Simulation summary

Crystal; Space group; System; Method; Remark; Result
Mg3Hg2Te5 (magnesium mercury telluride); R3m; at 1 GPa; DFT-r2SCAN; -; volume per atom 33.6 Å3/atom
PSe2S3F; P1; -; HSE06+D3(BJ); -; average electron effective mass 0.64 m₀
CaInFeF6 (calcium indium iron fluoride); P312; -; DFT (LDA); -; magnetization M 0.56 Bohr magnetons per atom
CdRhNiTl intermetallic; F-43m; -; HISS; -; minimum optical phonon frequency ω_min at the Γ point (imaginary modes negative) 118.8 1/cm
silicon tetraiodide; I-42m; -; DD-RSH-CAM; -; calculated electronic band gap 4.91 eV
BaGeAs2O8; C2/m; under biaxial strain of -3% in the (001) plane; DFT-PBEsol; without LO-TO splitting; top zone-centre optical mode 914 1/cm
Pt5AgP (platinum silver phosphide); P4/mmm; -; DFT-r2SCAN; -; formation energy -0.22 eV per atom
TaVGa intermetallic; Imma; under biaxial strain of -0.5% in the (100) plane; MACE-MPA-0 (machine-learned potential); -; minimum optical phonon frequency ω_min at the Γ point (imaginary modes negative) 91.78 1/cm
TiO2-II; Pbcn; +2.4% uniaxial strain along [010], other dimensions held; SevenNet-0 (machine-learned potential); -; "ΔE vs. the undeformed cell 4.276 meV/atom; uniaxial tensile stress (negative in compression) 5.268 GPa"
GaPO2Se2; P1; -; DFT-PBEsol; -; volume per atom 20.8 Å3/atom
Sc3Pd2Zn3Si (scandium palladium zinc silicide); P-62m; -; PET-OMAD-S (machine-learned potential); without LO-TO splitting; top zone-centre optical mode 280 1/cm
Mg2Cd4TeSSe4; C2/m; -; r2SCAN+D3(BJ); doubtful: it includes the strain energy of another functional's geometry; formation energy -0.87 eV per atom
Rb2TaF4 (rubidium tantalum fluoride); Fmmm; -; r2SCAN+D3(BJ); -; calculated electronic band gap 0.00 eV
Ni5Al intermetallic; Cmmm; -4.5% strain along the [001] axis, no transverse cell relaxation; MACE-MPA-0 (machine-learned potential); -; "ΔE vs. the undeformed cell 17.57 meV/atom; uniaxial tensile stress (negative in compression) -11.86 GPa"
K2Mg2PAs; P4mm; -; PET-OMAD-S (machine-learned potential); -; formation energy -0.67 eV per atom
CoNi2In3 intermetallic; P4/mmm; -; PBEsol+SOC; -; magnetization M 0.11 Bohr magnetons per atom
MgTi2O4 (magnesium titanium oxide); Fd-3m; -; GFN1-xTB (tight binding); without LO-TO splitting; top zone-centre optical mode 551 1/cm
ZrNb2Se4Te2; P3m1; -; optB88-vdW; -; DOS near E_F (about ±0.2 eV) 0.639 states/eV per atom
Mg3Zn4S7 (magnesium zinc sulfide); R3m; -; TASK; -; calculated electronic band gap 4.06 eV
Zn2SSe; Pmc2_1; -; DFT-r2SCAN; -; volume per atom 21.1 Å3/atom
CoPdSi; F-43m; -; PET-OMat-S (machine-learned potential); -; K_0 168 GPa
Ag2ZnSiO4; Pc; under biaxial strain of +1.5% in the (001) plane; DFT-HSE06; -; "calculated smallest direct gap 2.246 eV; ΔE vs. the undeformed cell 2.089 meV/atom; mean in-plane stress σ_∥ (positive = tensile) 1.718 GPa"
LuTaN2O; Pmc2_1; -; MACE-MPA-0 (machine-learned potential); -; formation energy -2.02 eV per atom
BaGaN (barium gallium nitride); P4/nmm; -; DFT-r2SCAN; -; calculated electronic band gap 0.00 eV
Cd2AlPN4; Pmn2_1; -; DFT (LDA); -; average electron effective mass 0.29 m₀
Ti3Mo3Sb2; R32; -; PET-OMat-S (machine-learned potential); -; "G_Hill 80.96 GPa; E_VRH 208.8 GPa; elastic stiffness c11 274.2 GPa; elastic stiffness c12 114.3 GPa; elastic stiffness c13 112.2 GPa; elastic stiffness c33 264.2 GPa"
Pb2Cl5F; I4mm; -; PET-MAD-S 1.6 (machine-learned potential); -; formation energy -1.18 eV per atom
HfTi5C3N3; P4mm; -; DFT-r2SCAN; -; volume per atom 10.2 Å3/atom
Be3Hg2ZnS6 (beryllium mercury zinc sulfide); P3m1; under biaxial strain of -1.2% in the (0001) plane; DFT-r2SCAN; -; calculated smallest direct gap 0.483 eV
MgTaNi2 intermetallic; P4/mmm; -; DFT-r2SCAN; -; K_0 117 GPa
FrAgF5 (francium silver fluoride); C2/m; under biaxial strain of +1% in the (010) plane; DFT-PBEsol; -; volume per atom 18.9 Å3/atom
In3AlAs2Sb2; Cmm2; +1% strain along the [010] axis, no transverse cell relaxation; DFT-HSE06; without LO-TO splitting; top zone-centre optical mode 309 1/cm